First-principles data

formula  system  method  remark  result
Pt diffusion along the coincidence interface of Cu(111) with Ti-terminated TiN(111)  matched at 4:3 surface cells, rotated by 30°, TiN strained by -2.4% and -2.4%  DFT-PBEsol  the same calculation in r2SCAN missed its lab check; an idealized interface  activation energy including any defect formation (along [-101]) 1.78 eV; activation energy including any defect formation (along [1-21]) 1.78 eV; activation energy in the easiest direction minus the bulk's -0.65 eV; activation energy in the easiest direction minus the bulk's, plus the segregation energy -1.13 eV
c-Si  Ga substitutional next to a Te substitutional (GaSi–TeSi), charge 0, spin 1/2, about C3v symmetry, nucleus: Si with 4 Si at 2.35 to 2.36 Å, 3.65 Å from the atom with the most spin, mean of 6 alike  DD-PBE0 on HSE06 geometries  the cell is far too small for this state; sensitive to the k-mesh; the isotropic part lacks core polarization  isotropic ²⁹Si hyperfine coupling a -9.71 MHz; axial ²⁹Si hyperfine coupling b (A∥ = a + 2b) -0.44 MHz